Calculations on a Ga atom (bonded to 4 O; 3.62 Å from the defect) at interstitial H (charge -1; as a hydroxyl; nearest metals Zn at 2.7 Å, In at 2.7 Å, Ga at 3.0 Å, Ga at 3.1 Å and In at 3.2 Å) in low-density amorphous InGaZnO4 (5.24 g/cm³) with HSE06 on r2SCAN geometries (remark: such values missed their lab check; a learned potential made the glass; metals trap two of the electrons, and in HSE06 such forms are almost never as stable as charge +1; includes a lasting rearrangement of the glass) yield a quadrupole coupling C_Q of ⁷¹Ga of -8.6 MHz.